HSE run on RbLiRhF₆ (space group P312) finished: largest local magnetic moment (spin contribution) = 0.747 Bohr magnetons
GGA-PBEsol run on copper cobalt tin sulfide (space group Fmm2) finished: net spin moment = 0.00 Bohr magnetons per atom
r²SCAN run on Ti5Al11 (space group P4mm), +1.2% uniaxial strain along [110] finished: lattice parameter a = 3.926 Å, cell parameter along the c axis = 16.37 Å, density = 3.528 g/cc, average distance from each atom to its closest neighbor = 2.753 Å, minimum first-shell distance around Ti = 2.740 Å, maximum first-shell bond length around titanium = 2.927 Å
SevenNet-0+D3(BJ) (machine-learned potential) run on InSb₃S₂Te₄ (space group Pm), biaxially strained by +1% in the (001) plane finished: mean atomic volume = 28.6 Å^3/atom
HSE run on Cd₆Rh₂Pt (space group P3̄m1) finished: calculated bandgap = 0.00 eV
GGA-PBEsol run on BaScAgTe₃ (space group Cmcm) finished: formation energy per atom = -1.15 eV atom⁻¹
LDA run on zinc sulfide (space group P3m1) finished: direction-averaged hole mass mh (harmonic mean) = 0.375 mₑ; vs expt.: ZnS (phase not stated): hole mass 0.58 m_e
GGA-PBEsol run on Nb3W2Mo3 (space group Immm) finished: Debye temperature (elastic) = 401.4 K
sX-LDA run on B₆As₅Sb (space group Pm), biaxially strained by -3% in the (100) plane finished: calculated minimum direct band gap = 1.271 eV
SG4 run on V₂Cu (space group Fmmm), biaxially strained by +0.8% in the (001) plane finished: density of states within about 0.2 eV of the Fermi energy = 0.837 states/eV per atom, average vF = 3.269 10⁵ m/s, E_strain = 1.321 meV per atom, average in-plane stress (tensile positive) = 2.065 GPa
GGA-PBEsol run on Cd₂Hg₂SeTe₃ (space group Amm2) finished: mean atomic volume = 32.9 Å^3/atom
MACE-MPA-0 (machine-learned potential) run on PtCo₃Al₄ (space group P4/mmm) finished: mean atomic volume = 12.3 Å^3/atom
rev-vdW-DF2 run on GeSb₂ (space group Pbam) finished: density = 5.844 g/cc, average distance from each atom to its closest neighbor = 2.694 Å, lattice parameter a = 10.80 Å, b lattice parameter = 15.81 Å, cell parameter along the c axis = 4.207 Å, average distance from the Sb site to its 3 nearest neighbors = 2.774 Å
PET-MAD-S 1.6 (machine-learned potential) run on Ni2In (space group Pnma), +1.5% uniaxial strain along [001], other dimensions held finished: E_strain = 2.111 meV per atom, uniaxial stress (tension positive) = 3.248 GPa
GGA-PBEsol run on Sc₂HfNiCu₂Al₃ (space group Amm2), biaxially strained by +3.6% in the (001) plane finished: density of states within about 0.2 eV of the Fermi energy = 0.677 states/eV per atom, E_strain = 22.50 meV per atom, average in-plane stress (tensile positive) = 5.994 GPa
HSE run on Sr₂CaNSb (space group Imma) finished: direction-averaged hole mass mh (harmonic mean) = 0.218 mₑ
DD-PBE0 run on C₆Cl₂N₂S₄ (space group P2₁/c) finished: calculated minimum direct band gap = 2.129 eV
GGA-PBEsol run on FeIr₂Zn (space group P4/mmm), ε_biax = +3% in the (001) plane, all other strains zero finished: net spin moment = 0.00 Bohr magnetons per atom
r2SCAN+SOC run on monoclinic WO3 (space group P21/c), +4.5% shear strain between [010] and [001] finished: calculated bandgap = 1.92 eV; vs expt.: unstrained WO3 (P21/c): band gap 2.75 eV
DD-RSH-CAM run on Ca2Ti2SnO8 (space group C2/m), +3% uniaxial strain along [001], other dimensions held finished: calculated minimum direct band gap = 6.517 eV
GGA-PBEsol run on GdAgAl₄Ge₂ (space group R3̄m) finished: formation energy per atom = -0.31 eV atom⁻¹
GGA-PBEsol run on GdPd2Si2 (space group I4/mmm), -1.5% uniaxial strain along [001] finished: lattice parameter a = 4.137 Å, cell parameter along the c axis = 9.787 Å, density = 8.450 g/cc, average distance from each atom to its closest neighbor = 2.530 Å, minimum first-shell distance around Pd = 2.437 Å, maximum first-shell bond length around palladium = 2.437 Å
GGA-PBEsol run on A15 V₃Sn finished: formation energy per atom = -0.13 eV atom⁻¹; vs expt.: formation enthalpy -66.9 kJ/mol (cubic, 298 K)
GGA-PBEsol run on MgB₂GeO₆ (space group R3̄) finished: mean atomic volume = 8.8 Å^3/atom